Calculated properties

DFT-r2SCAN predicts that η-Ni<sub>2</sub>Hf<sub>4</sub>O (remark: the crystal is unstable) has an energy released on reaction with solid magnesium of 0.39 eV per Mg atom.

r2SCAN+rVV10 predicts that a Fm-3m Pd (100)/Fm-3m LiF (100) junction (remark: this method failed a lab check: work of separation) has a work of separation of 0.629 J m-2.

r2SCAN+rVV10 with HSE06 band edges gives monolayer SnO on NbS2 (remark: this method failed a lab check: a barrier's change between two contacts, against spectra) an n-type Schottky barrier of 3.21 eV and a p-type Schottky barrier of 0.780 eV.

HSE06 with r2SCAN's spin-orbit shift predicts that a HfSSe/W<sub>0.5</sub>Mo<sub>0.5</sub>Te<sub>2</sub> heterobilayer (remark: unreliable, as it has next to no gap) has a calculated energy gap of the bottom layer of 1.29 eV and a calculated energy gap of the top layer of 1.41 eV.